First-principles data

Task: estimate the rSCAN result for a neutral vacancy on the Al sublattice (site 4 of 4) in TiTaAl4 [No. 38] (supercell of 36 atoms).
Answer: density of states within about 0.4 eV of the Fermi energy 0.421 states/eV per atom

Task: estimate the PBEsol result for Ta2AsP [No. 187].
Answer: density of states within about 0.2 eV of the Fermi energy 0.158 states/eV per atom, average Fermi velocity 3.227 10⁵ m/s, G_Hill 125.7 GPa, E_VRH 312.1 GPa, elastic stiffness constant C11 288.3 GPa and elastic stiffness constant C12 114.7 GPa

Q: What does PET-OMat-S (machine-learned potential) give for Pd4Se(001) [No. 114] (thickness t = 11.3 Å)?
A: The specific surface energy is 1.06 J m-2.

Task: estimate the r2SCAN result for the (311) surface of SrB6 [Pm-3m] (5.0 Å film).
Answer: E_vac − E_VBM 3.47 eV

Task: estimate the WC result for Nb2RhGa(110) [No. 47] (thickness t = 11.6 Å).
Answer: calculated energy band gap 0.00 eV

Task: estimate the PBE+D2 result for PdNiGeSi [No. 31] (remark: doubtful: it includes the strain energy of another functional's geometry).
Answer: ΔEf -0.43 eV atom⁻¹

Task: estimate the PBEsol result for the (001) surface of galena (PbS) [Fm-3m] (8.9 Å film).
Answer: average nearest-neighbor distance ⟨dNN⟩ 2.851 Å, slab thickness d between the centres of the outermost atoms 5.725 Å and minimum atomic pair distance r_min 2.839 Å

Task: estimate the rSCAN result for CsRbSb4S8 [No. 1] (remark: doubtful: it includes the strain energy of another functional's geometry).
Answer: ΔEf -0.62 eV atom⁻¹

Task: estimate the r2SCAN result for Pt2GeSi(010) [No. 26] (thickness t = 11.9 Å).
Answer: E_vac − EF 4.67 eV

Q: What does PBE0@PBE give for a nanosheet of W2MoS3Se3 (remark: doubtful)?
A: The E_vac − E_CBM is 3.03 eV.

Task: estimate the PBEsol result for PtPdSe2S2 [No. 14].
Answer: G_Hill 20.72 GPa, E_VRH 52.98 GPa, VRH Poisson's ratio 0.279, aggregate compressional wave velocity VP 3.114 km/s and vt (polycrystal) 1.725 km/s

Task: estimate the PBE result for Sn2SiC(11-20) [No. 160] (thickness t = 5.8 Å).
Answer: E_vac − EF 4.42 eV

Task: estimate the MACE-MPA-0 (machine-learned potential) result for GaAlO3 [No. 8].
Answer: ΔEf -2.57 eV atom⁻¹

Task: estimate the PBE result for a sheet of NbMoReS6 [Cm] (1 layer) (remark: doubtful: it includes the strain energy of another functional's geometry).
Answer: ΔEf -0.92 eV atom⁻¹

Q: What does r2SCAN give for the (010) surface of Ta3CN2 [Amm2] (9.2 Å film) (remark: doubtful: it includes the strain energy of another functional's geometry)?
A: The specific surface energy is 3.29 J m-2.

Q: What does PBE give for BaSrTe2 [No. 123]?
A: The calculated energy band gap is 1.69 eV.

Task: estimate the PBEsol result for PbHgS2(11-20) [No. 160] (thickness t = 6.1 Å).
Answer: calculated energy band gap 1.37 eV

Q: What does PBE give for Cu3Ni5 [No. 139] (remark: doubtful)?
A: The density of states within about 0.4 eV of the Fermi energy is 1.236 states/eV per atom and the degree of spin polarisation around EF is -40.90 %.

In experiments on bulk CdO (Fm-3m), the optical gap is 2.5 eV.
Q: What does HSEsol give for wurtzite CdO(11-20) [No. 186] (thickness t = 5.5 Å)?
A: The calculated energy band gap is 2.00 eV.

Task: estimate the PBE result for a P dopant on a S site in Cd2SSe [No. 156] (1/9 substitution).
Answer: energy of substitution 2.17 eV

Task: estimate the PBEsol result for ZnScAlO4 [No. 74].
Answer: V/N 10.6 Å^3/atom

Task: estimate the PBE+D3(BJ) result for a nanosheet of Sc2Sb2S3Te3 [No. 8] (2L).
Answer: energy of cleavage 0.38 J m-2

Task: estimate the r2SCAN result for the (110) surface of TaNbRu2 [P4/mmm] (4.3 Å film).
Answer: E_vac − EF 4.41 eV

Task: estimate the PBE+D3(BJ) result for NbWS4 [No. 8].
Answer: V/N 17.8 Å^3/atom